Calculations on an unsupported (100) nanosheet comprising 6 cationic layers of antipolar Pbca-Hf0.5Zr0.5O2 (indexed using lattice parameters 10.0, 5.2 and 5.1 Å, alternating planes of hafnium and zirconium, uptake of 1 HF per 27 Å² cell on each face) with r2SCAN+rVV10 (remark: not checked against measurements) yield a surface energy per unit area (mean of both faces, relative to the crystal and free HF at 0 K) of 0.7 J/m2, an E_rel w.r.t. monoclinic P21/c bulk and HF(g) at 0 K of 221.7 meV per cation and a polymorph energy of the bulk from which the slab was cut, measured from the monoclinic (P21/c) bulk of 21.6 meV per cation.